Calculated properties

Q: What does r²SCAN ΔSCF on r²SCAN+rVV10 geometries give for an Al atom (in C2H6Al; bonded to 2 C, and to 2 O of the surface) of the adsorbed product of the step O-SiMe3* + Al2Me6 → O-Al2Me5* + SiMe4 (earlier: SiMe3(NMe2) binds at O-H and loses NMe2 as HNMe2) on hydroxylated α-Al2O3(0001), with 15.3 bridging OH per nm² (coverage 0.73 per nm²) (remark: not checked against measurements; the product may have lower forms)?
A: The core-level Al 2p3/2 binding-energy shift (relative to Al bonded to 4 C in gaseous Al2Me6) is -1.57 eV, the initial-state part of the Al 2p3/2 shift (relative to Al bonded to 4 C in gaseous Al2Me6) is -0.87 eV and the final-state (screening) part of the Al 2p3/2 shift (relative to Al bonded to 4 C in gaseous Al2Me6) is -0.70 eV.

Task: estimate the HSE06 on r²SCAN+rVV10 geometries result for the MoS$_{2}$/MoS$_{2}$/WS$_{2}$ trilayer (bottom to top) with AbA CaC AbA stacking (stacking written from the bottom layer up, anion sites capitalized, lattice mismatch fully accommodated by strain) (remark: not checked against measurements).
Answer: theoretical band gap 1.53 eV